Simulation summary

compound & symmetry & system & functional & remark & result \\
\hline
amorphous InGaZnO₄ with 6.9 OH/nm² & - & band of the O-H stretch of hydrogen-bonded OH bonded to Ga and In (the higher in wavenumber of 2 such; one mode per cell) at the reacting site before the step O-H* + O-SiH2(NEt2)* → (O)2SiH2* + HNEt2 (earlier: SiH2(NEt2)2 binds at O-H and loses NEt2 as HNEt2), 1.2 nm² cell & DFT-PBEsol & one small patch, and a learned potential made the glass & d_avg of the bonds involved in the stretching mode 0.999 angstrom \\
monolayer Cl-terminated Ge(111) (one Cl per top Ge atom) after uptake of a further 1.6 Cl atoms per nm² & - & removal of one surface atom as GeCl4(g), 1.25 nm² cell & HSE06//r2SCAN+rVV10 & not checked against measurements; a rebuilt layer, which a real surface needn't reach; an upper bound & removal energy at the easiest site found, with any ligands taken from the surface 0.80 eV \\
HfZrO4 & Pc & Sr on Hf's site, polar orthorhombic phase, Hf and Zr in alternate (001) planes, charge -1, spin 1/2, about C1 symmetry, nucleus: Hf with 7 O at 2.03 to 2.26 Å, 2.08 Å from the atom with the most spin & r2SCAN on HSE06 geometries & this charge is never the stable one & net unpaired spin inside the atomic Voronoi polyhedron -0.013 electrons \\
one Sr atom on free-standing monolayer 1H-MoS2 with two neighbouring empty S columns & - & - & RPBE on r2SCAN+rVV10 geometries & the same calculation in r2SCAN+rVV10 missed its lab check; a lower state that displaces an atom of the sheet isn't counted & Eb at the lowest-energy site, relative to the free atom (positive = bound) 3.33 eV; ΔE at the most stable site, relative to an adatom on the defect-free sheet -2.64 eV \\
corundum (Al₂O₃) & - & Ge on the Al site complexed with Si on the Al site, charge +1, spin 1/2, about C1 symmetry, nucleus: Ge with 5 O at 1.87 to 2.14 Å, part of the defect and with the most spin & PBEsol on HSE06 geometries & this charge is never the stable one; the isotropic part lacks core polarization & ⁷³Ge Fermi contact hyperfine interaction -1421 MHz; uniaxial part (A∥ − A_iso)/2 of the Ge-73 hyperfine tensor -2.16 MHz \\
H-containing amorphous SiBCN (8 at.% H, simulated as Si₂₈B₂₄N₅₄C₈H₁₀) & - & reaction Si-C + CH3OH → Si-OCH3 + H-C of one molecule with one Si-C bond, at one 1.9 Å bond picked as typical, with the attacked Si bonded to 3 N and 1 C, and the leaving C to 2 B and 2 Si at angles of 99°, 107° and 119° to the bond & r2SCAN+rVV10 & the glass is a bond-switching model; other bonds change too; this glass's gap and easiest reactions may be those of defects & ZPE correction to the energy of the reactant complex (relative to the isolated molecule and pristine glass) 0.05 eV \\
Si(NH₂)₂(OH)-N(SiH₃)₂ + N(CH₃)₄⁺/OH⁻ reaction in water (Si–N cleavage, silicon nitride cluster model) & - & 3 further explicit waters, etchant at 1 mol/L, its parts already together, associative path & LC-ωPBE-D3(BJ)/SMD//B3LYP-D4 & this method missed its lab check; ωB97M-V's Si-N barriers are far below those from measured etch rates & Δ‡G at 25 °C (greatest increase from the reactants or any preceding local minimum) 67.4 kJ/mol; base-10 logarithm of the per-bond Eyring rate in s⁻¹ at 25 °C and a pre-associated etchant concentration of 1 mol L⁻¹ 1.0 \\
HfN & #225 & Ir on the Hf site, rich limits set by the pure elements or spontaneous vacancies, ignoring other compounds & optB86b-vdW on r2SCAN geometries & not checked against measurements & heat of solution of bulk iridium at the Hf-rich limit 4.80 eV; heat of solution of bulk iridium at the N-rich limit 3.14 eV \\